| Formula | Case | Method | Remark | Result |
|---|---|---|---|---|
| Si–O scission in Si(OH)F2-OH by H2PO4⁻(aq) | 3 added explicit waters, c(etchant) = 1 mol/L, along the associative path | ωB97M-V/SMD//B3LYP-D4 | this method missed its lab check | activation free energy at 25 °C (largest rise from the reactants or any earlier minimum) 37.0 kJ mol⁻¹; log10 of the per-bond transition state theory rate in s⁻¹ at 25 °C in 1 M etchant 6.3; log k_2 (Eyring, per bond, k_2 in M⁻¹ s⁻¹, 25 °C, infinite dilution) 8.1 |
| the aqueous cleavage of the Y-O bond of YF2(H2O)-OY(OH)2(H2O) (a cluster model of Y2O3) by H3PO4 | 3 further explicit waters, etchant at 1 mol/L, a path on which the metal first binds the new group | ωB97M-V/SMD//B3LYP-D4 | this method missed its lab check; rough, as its top isn't a saddle; the metal has fewer neighbors than in many solids, so may react far more easily than its film; the metal may hold too few waters; ωB97M-V's barriers on metals are below measured ones; forms with a further bridge, which can be much lower, were left out | activation free energy at 25 °C (largest rise from the reactants or any earlier minimum) 42.0 kJ mol⁻¹; log10 of the per-bond transition state theory rate in s⁻¹ at 25 °C in 1 M etchant 5.4 |
| neutral aqueous hydrolysis of Si(OH)2F–OSi(OH)3 (a cluster mimicking SiO2) at the Si–O bond | 1 additional explicit water molecule(s), neat water, associative pathway | ωB97M-V/SMD//B3LYP-D4 | this method missed its lab check | activation free energy at 25 °C (largest rise from the reactants or any earlier minimum) 76.3 kJ mol⁻¹; log10 of the pseudo-first-order Eyring rate constant per bond in s⁻¹ at 25 °C in pure water -0.6 |
| Ge-Si bond oxidation by H2O2 + HF in water (SiGe, cluster model GeH3-SiH3) | 3 explicit H2O added, c(etchant) = 1 mol/L, etchant parts already associated, alternative path other than the lowest, one-step oxidation | ωB97M-V/SMD//B3LYP-D4 | this method missed its lab check; ωB97M-V's barriers for Ge and SiGe are far above those from measured etch rates | activation free energy at 25 °C (largest rise from the reactants or any earlier minimum) 131.0 kJ mol⁻¹ |
| H3PO4-promoted hydrolysis of the boron–nitrogen bond of B(NH2)(OH)-NHB(NH2)2, a cluster model of BN, in water | 3 added explicit waters, c(etchant) = 1 mol/L, along the associative path | ωB97M-V/C-PCM//B3LYP-D4 | this method missed its lab check; probably overstates the barrier, as another protonated group would leave first | activation free energy at 25 °C (largest rise from the reactants or any earlier minimum) 55.5 kJ mol⁻¹; log10 of the per-bond transition state theory rate in s⁻¹ at 25 °C in 1 M etchant 3.1 |
| aqueous cleavage of the Ge-H bond of GeH2(GeH3)-H (a cluster model of germanium) by acid hydrolysis with H3O⁺ | microsolvated by 3 additional H2O, c(etchant) = 1 mol/L, direct path without an adduct | LC-ωPBE-D3(BJ)/SMD//B3LYP-D4 | this method missed its lab check; ωB97M-V's barriers for Ge and SiGe are far above those from measured etch rates | activation free energy at 25 °C (largest rise from the reactants or any earlier minimum) 149.3 kJ mol⁻¹; log10 of the per-bond transition state theory rate in s⁻¹ at 25 °C in 1 M etchant -13.4 |
| hydrolytic cleavage of the Ge–O bond in a Ge(OH)F2-OSiH3 cluster representing the oxide of SiGe in water | associative mechanism, in pure water, 3 extra water molecules treated explicitly | r²SCAN-D4/SMD//B3LYP-D4 | this method missed its lab check | Δ‡G at 25 °C (greatest increase from the reactants or any preceding local minimum, counting those off the path) 32.6 kJ mol⁻¹; log10 of the pseudo-first-order Eyring rate constant per bond in s⁻¹ at 25 °C in pure water 7.1 |
| neutral aqueous hydrolysis of Hf(OH)3–OHf(OH)3 (a cluster mimicking HfO2) at the Hf–O bond | 2 extra explicit H2O, pure water, hydrolysis reaction | ωB97M-V/SMD//B3LYP-D4 | this method missed its lab check; the metal has fewer neighbors than in many solids, so may react far more easily than its film; the metal may hold too few waters; ωB97M-V's barriers on metals are below measured ones; forms with a further bridge, which can be much lower, were left out | activation free energy at 25 °C (largest rise from the reactants or any earlier minimum) 53.3 kJ mol⁻¹; log10 of the pseudo-first-order Eyring rate constant per bond in s⁻¹ at 25 °C in pure water 3.5 |